Calculated properties

rMS-RPBEl predicts that a slab model of the (001) surface of KNaZnSe$_2$ (slab thickness of about 8 Å, surface indexed in the ordered cell) has a valence band maximum below the vacuum level of 4.5 eV.
r²SCAN predicts that the (11$\bar{2}$0) surface plane of trigonal CsNaCd$_2$Sb$_2$ [P$\bar{3}$m1] (7.3 Å slab) has a valence band maximum below the vacuum level of 3.7 eV.
r²SCAN+D3(BJ)-ATM predicts that a neutral missing platinum atom in a sheet of PtTeCl$_2$ (32-atom supercell) (remark: doubtful) has a valence band maximum below the vacuum level of 6.6 eV.
HSE gives a slab model of the (001) surface of GeO$_2$ (~10 Å thick, outermost O replaced by S) a valence band maximum below the vacuum level of 5.7 eV.
GGA-PBEsol gives the (11$\bar{2}$0) surface plane of rhombohedral LiLa$_2$TaO$_6$ [R$\bar{3}$] (5.7 Å slab) a valence band maximum below the vacuum level of 5.8 eV.
r²SCAN gives the (100) surface plane of tetragonal Cs$_2$CaI$_4$ [I4/mmm] (15.1 Å slab) a valence band maximum below the vacuum level of 5.7 eV.
HSE gives a (010) film of Al2BAs3 (about 11 Å thick (on the ordered crystal's own axes), with P for the outermost As) a valence band maximum below the vacuum level of 5.1 eV.
PBEsol+D3(BJ) gives a sheet of Sn2GeS2Se4 a valence band maximum below the vacuum level of 6.0 eV.
r²SCAN predicts that the (100) surface plane of monoclinic Mg$_2$Cd$_3$Te$_5$ [C2] (10.2 Å slab) has a valence band maximum below the vacuum level of 5.5 eV.
v2-sregTM gives the (101) surface plane of tetragonal PdSe [P4$_2$/mmc] (6.3 Å slab) a valence band maximum below the vacuum level of 5.2 eV.
HSE gives the (010) surface of Mg2CdTe3 [Cc] (6.8 Å film) a valence band maximum below the vacuum level of 6.1 eV.
HISS predicts that a nanosheet of GaBNP has a valence band maximum below the vacuum level of 6.2 eV.
r²SCAN predicts that a sheet of Zr2S3Se has a valence band maximum below the vacuum level of 6.5 eV.
r²SCAN gives the (11$\bar{2}$0) surface plane of hexagonal ScSb [P6$_3$/mmc] (6.1 Å slab) a valence band maximum below the vacuum level of 4.4 eV.
GGA-PBEsol predicts that a sheet of WMoTeS2Se (remark: doubtful) has a valence band maximum below the vacuum level of 6.0 eV.
r²SCAN predicts that the (100) surface of BeCd4Te5 [Imm2] (6.7 Å film) has a valence band maximum below the vacuum level of 5.6 eV.